Computed values

Si dangling bond (backed by three C) with added OH near the interface of Al2O3 on 4H-SiC(0001), 0.9 Å deep in 4H-SiC, interface 1, Si-face (0001) 4H-SiC/Al2O3 by hybrid DFT (HSE06) (remark: one site in one model; the site was built around H, so may be tight; a lower structure may be missing; its depth differs with its charge; not checked against measurements) -> dissociation energy into the defect plus a free OH radical (positive if bound), charge 0 conserved 5.74 eV, binding energy (positive if bound) relative to a free OH radical (Fermi level at the VBM of 4H-SiC) 4.09 eV, binding energy (positive if bound) relative to a free OH radical (Fermi level at mid-gap of 4H-SiC) 5.65 eV, binding energy (positive if bound) relative to a free OH radical (Fermi level at the CBM of 4H-SiC) 5.15 eV